First-principles data

[DFT-r2SCAN] BaOsN2 [I-42d, No. 122], nonmagnetic calculation: ΔEf = -0.23 eV/atom
[DFT-PBE] FeGe [C2/m, No. 12]: ΔEf = -0.10 eV/atom
[DFT-PBE] VBO3 [P6322, No. 182]: ΔEf = -2.23 eV/atom
[rev-vdW-DF2] ZnGeAs2 [Pm, No. 6]: ΔEf = -0.13 eV/atom [observed: ZnGeAs2 (I-42d): formation enthalpy -73.2 kJ/mol]
[DFT-PBE] EuNi5InAs2 [P4/mmm, No. 123]: ΔEf = -0.45 eV/atom
[DFT-r2SCAN] Gd2N2H [Cm, No. 8]: ΔEf = -1.38 eV/atom
[DFT-HSE06] Hg3TeI4 [P1, No. 1]: ΔEf = -0.40 eV/atom
[DFT-r2SCAN] Ta4C2N [P63/mmc, No. 194]: ΔEf = -0.81 eV/atom